Simulation summary

We ran PET-OMAD-S (machine-learned potential) on A15 Cr3Ge (ε_biax = -3% in the (001) plane) and found that its energy relative to the unstrained cell is 35.35 meV/atom and its mean in-plane stress, positive in tension is -17.19 GPa. When YAlSi in P4/nmm is calculated with PBEsol, the resistivity from phonons at 300 K (in the basal plane) is 38.71 μΩ cm, the resistivity from phonons at 300 K (along c) is 34.80 μΩ cm, the electron-phonon coupling constant λ is 0.471 and the electrons' mean free path at 300 K is 4.791 nm. We ran r2SCAN on B2 ruthenium aluminide in Pm-3m and found that its electron-phonon coupling constant λ is 0.383 and its electrons' mean free path at 300 K is 8.834 nm. When monoclinic InGa3P2Sb2 in Pm (-4.5% uniaxial strain parallel to [100]) is calculated with PBEsol, the volume is 24.6 Å³/atom.